Calculated properties

formula & case & method & remark & initial-state chemical shift of the hafnium 4f binding energy for one atom 2.7 Å from the centre of the defect, referenced to the perfect lattice [eV] & initial-state chemical shift of the hafnium 4f binding energy for one atom 3.1 Å from the centre of the defect, referenced to the perfect lattice [eV] & initial-state chemical shift of the hafnium 4f binding energy for one atom 4.1 Å from the centre of the defect, referenced to the perfect lattice [eV] \\
\hline
m-HfO2 & substitutional In on the Hf site paired with substitutional Zr on the Hf site (In(Hf)–Zr(Hf)), charge state -1 & r2SCAN & such values missed their lab check, which had only other elements & -0.29 & -0.29 & -0.29 \\